| Compound | Symmetry | experiment | Functional | Bulk modulus [GPa] |
|---|---|---|---|---|
| L12 Cu3Al | - | - | PBEsol | 150 |
| AlN | - | bulk modulus 210 GPa (wurtzite, 300 K) | PBEsol | 202 |
| Be4TeS3 | No. 215 | - | PET-OMAD-S (machine-learned potential) | 81 |
| Cd3HgS4 | P-43m | - | PET-OMAD-S (machine-learned potential) | 60 |